DFT results

When MgZn3O4 (space group Amm2) (-0.8% uniaxial strain along [010]) is calculated with DFT (r2SCAN), the energy relative to the unstrained cell is 0.279 meV/atom and the uniaxial stress, positive in tension is -0.911 GPa.

When orthorhombic CdGeCS (space group Pmm2) (on the lattice of ZnGeCS) is calculated with DFT (PBE) (remark: without LO-TO splitting), the highest zone-center phonon frequency is 750 cm⁻¹.

We ran PBE+D3(BJ) on trigonal ZrHfSe4 (space group P-3m1) (+3.6% shear strain between [1-100] and [11-20]) and found that its mean distance to the nearest neighbour is 2.662 Å, its shortest distance from Zr to its first shell of neighbours is 2.670 Å and its longest distance from Zr to its first shell of neighbours is 2.697 Å.

When tetragonal CuSe (space group P4/nmm) (+0.8% biaxial strain in the (001) plane) is calculated with DFT (LDA), the density of states within about 0.2 eV of the Fermi level is 0.659 states/eV per atom, the energy relative to the unstrained cell is 0.610 meV/atom and the mean in-plane stress, positive in tension is 0.769 GPa.

We ran PET-OMat-S (machine-learned potential) on hexagonal Pb3Y2Cd3 (space group P-6m2) and found that its bulk modulus is 42 GPa.

We ran rev-vdW-DF2 on trigonal PtTiSe2Te2 (space group P-3m1) and found that its density of states within about 0.2 eV of the Fermi level is 0.591 states/eV per atom, its spin polarisation near the Fermi level is 43.13 % and its largest spin moment on one atom is 0.273 μB.

We ran PW91 on a sheet of CrCl3 and found that its ionization potential is 6.77 eV.

When unstrained Al4C3 (D7_1 type, R-3m) is measured, a = 3.33, c = 24.98 Å. When unstrained Al4C3 (R-3m) is measured, the density is 2.99 g/cm³ (theoretical density). We ran DFT (PBE) on rhombohedral Al4C3 (-0.8% biaxial strain in the (0001) plane) and found that its lattice constant a is 3.327 Å, its lattice constant c is 25.18 Å, its density is 2.971 g/cm³, its mean distance to the nearest neighbour is 1.968 Å, its shortest distance from C to its first shell of neighbours is 1.928 Å and its longest distance from C to its first shell of neighbours is 2.192 Å.

When Y5AlN6 (space group P-6m2) is calculated with DFT (PBEsol), the volume is 15.8 Å³ per atom.

We ran DFT (r2SCAN) on trigonal TiSiC2 (space group P3m1) (+3% biaxial strain in the (0001) plane) and found that its volume is 12.2 Å³ per atom.

We ran DFT (r2SCAN) on BSbO4 (space group I41/amd) and found that its lowest optical phonon at the zone centre (negative if imaginary) is 152.6 cm⁻¹, its mean electronic relative permittivity is 4.153, its long-wavelength refractive index (mean over directions) is 2.038 and its birefringence (extraordinary less ordinary index) is -0.023.

When Na3As-type Na3P is calculated with DFT (LDA), the elastic constant C33 is 71.08 GPa, the elastic constant C44 is 12.91 GPa, the Poisson's ratio (Hill average) is 0.250, the longitudinal speed of sound in a polycrystal is 5.308 km/s, the transverse speed of sound in a polycrystal is 3.066 km/s and the elastic Debye temperature is 361.9 K.

When rhombohedral B2CS (space group R3m) is calculated with GLLB-SC, the hole mass (harmonic mean over directions) is 0.398 m_e.

Measurements on unstrained AlSb (zincblende, F-43m) find a band gap of 1.65 eV. We ran GW (G₀W₀@PBE) on AlSb (space group F-43m) (+1.6% biaxial strain in the (001) plane, other dimensions held) and found that its calculated band gap is 1.65 eV.

When a sheet of Zr2Se3S3 is calculated with r2SCANh (remark: doubtful), the electron affinity is 5.13 eV.

When trigonal Ti2SiGe3 (space group P3m1) (on the lattice of Sn2SiGe3) is calculated with DFT (PBEsol), the density of states within about 0.4 eV of the Fermi level is 0.644 states/eV per atom.